HSE06 gives the (0 0 1) surface of rhodium niobium oxide RhNbO4 [P2/c] (5.1 Å thick layer) a calculated band gap of 2.0 eV. r²SCAN+SOC gives the (0 0 1) surface of Au6CuAl2 intermetallic [Fmmm] (12.4 Å thick layer) a vacuum work function of 4.8 eV.